hexagonal Cs$_{2}$PtGe$_{3}$ in P$\bar{6}$2m / r2SCAN+rVV10 / volume per atom: 32.4 Å³ per atom
Ba4Sc7HfZr4AsS23 in P1 / DFT (r2SCAN) / electronic part of the relative permittivity at the r²SCAN level: 5.91
orthorhombic NiP in Pbca, (001) surface plane, slab: large / DFT (r2SCAN) / adsorption energy E$_{ads}$ of H at the r2SCAN level: -0.29 eV / adsorption energy E$_{ads}$ of S at the r2SCAN level: -0.23 eV / r2SCAN adsorption energy of H relative to that of S: -0.06 eV
ScAlO3 perovskite in Pnma, O vacancy / r2SCAN, against HSE06's band edges / thermal ionisation energy of the V_O donor to the conduction band: 2.65 eV / ionisation energy of the defect's deepest level with respect to the closer band edge: 3.23 eV / acceptor level above the VBM: 5.85 eV
Al5As3SeS2 in Pmc21 / hybrid DFT (HSE06) / calculated energy gap: 3.13 eV
monoclinic K$_{2}$TiTe$_{3}$ in C2/m / r2SCAN+rVV10 / ΔE$_{f}$: -1.03 eV per atom
Aurivillius-phase SrBi2Ta2O9 in Cmc21, (511) surface / DFT (r2SCAN) / surface formation energy: 1.13 J/m²
Sr2SnGeO6 in I4/m / DFT (r2SCAN) / mass per unit volume: 6.35 g cm⁻³ / decomposition energy (negative if stable): 45 meV atom⁻¹ / cohesive energy per atom: 5.23 eV per atom
Re2Se3S in P-1, interstitial H / r2SCAN+rVV10, against HSE06's band edges / acceptor level above the VBM: 1.65 eV
tetragonal Mo$_{31}$Rh$_{5}$Al$_{4}$ in P4/mmm, element: Rh / DFT (r2SCAN) / surface energy for the energetically favored orientation and termination: 2.55 J/m² / WF of the most easily formed facet in its most stable termination: 3.66 eV / plan-view Rh share of the lowest-surface-energy plane: 52 %
hexagonal Fe$_{2}$Al$_{5}$ in P6$_{3}$/mmc, (0001) surface plane / DFT (r2SCAN) / work function φ: 3.78 eV
GaAl2N3 in P61 / DFT (r2SCAN) / electronic part of the relative permittivity at the r²SCAN level: 4.57
rhombohedral CaMgS$_{2}$ in R$\bar{3}$m, (10$\bar{1}$4) surface plane / DFT (r2SCAN) / ionization potential: 5.29 eV
Sr2ZnO3 in Immm, interstitial O / DFT (r2SCAN) (remark: may include the filling of a band) / binding energy of a single interstitial O atom: 0.44 eV
triclinic Zn$_{15}$Hf$_{16}$RuO$_{48}$ in P1, (101) surface plane / DFT (r2SCAN) (remark: perhaps lowered by a distortion) / surface formation energy: 1.58 J/m²
monoclinic SrLaAgHgO$_{4}$ in P2/m / DFT (r2SCAN) / calculated energy gap: 2.54 eV
trigonal LaBe$_{3}$CoAlO$_{7}$ in P31c / r2SCAN+U / ΔE$_{f}$: -2.94 eV per atom
hexagonal Pt$_{4}$Ga$_{3}$Ge$_{4}$ in P6$_{3}$mc / DFT (r2SCAN) / volume per atom: 17.6 Å³ per atom
rhombohedral HfTi$_{6}$S$_{14}$ in R$\bar{3}$ / HSE06+D3 / ΔE$_{f}$: -1.46 eV per atom
orthorhombic Ra$_{2}$Ba$_{2}$O(O$_{2}$)$_{3}$ in Pmma, (001) surface plane / DFT (r2SCAN) / VBM depth below vacuum (semi-local functional): 3.00 eV / electron affinity (semilocal DFT): 0.68 eV
tetragonal GaZr$_{4}$Sn$_{3}$Te$_{2}$S$_{2}$ in P$\bar{4}$2m / DFT (r2SCAN) / net spin moment: 0.00 μB per atom
trigonal Co$_{3}$Ir$_{2}$Ga$_{4}$Al$_{2}$ in P$\bar{3}$m1, (0001) surface plane, treated as non-magnetic / DFT-PBEsol / work function φ: 4.49 eV
orthorhombic WRu$_{2}$Ir in Pmm2 / DFT (r2SCAN) / shear modulus of elasticity: 200 GPa / E: 504 GPa
trigonal Zn$_{4}$HfTe$_{6}$ in P$\bar{3}$m1 / DFT (r2SCAN) / shear modulus of elasticity: 13 GPa / E: 33 GPa
cubic Os$_{2}$VGe in Fm$\bar{3}$m, (211) surface plane / r2SCAN+rVV10 / work function φ: 4.74 eV
orthorhombic Ba$_{3}$GeO in Pnma / DFT-PBEsol / volume per atom: 29.8 Å³ per atom
Th3(BO3)4 in I-43d / hybrid DFT (HSE06) / calculated smallest direct gap: 4.68 eV / bandgap calculated with spin–orbit coupling (SOC): 4.65 eV
chalcopyrite CaGeN$_{2}$ / DFT (r2SCAN) / mass per unit volume: 4.45 g cm⁻³ / decomposition energy (negative if stable): 7 meV atom⁻¹ / cohesive energy per atom: 4.68 eV per atom
rhombohedral Sc$_{2}$ZrRe$_{5}$ in R$\bar{3}$m, (10$\bar{1}$0) surface plane / DFT (r2SCAN) / surface formation energy: 2.85 J/m²
LaAsO4 in I41/a / hybrid DFT (HSE06) / calculated energy gap: 6.28 eV
Cu2ZnSiSe4 in I-4 / DFT (r2SCAN) / ΔE$_{f}$: -0.49 eV per atom
Cu3Zr4N4S4 in R-3m / DFT (r2SCAN) / bulk modulus K: 135 GPa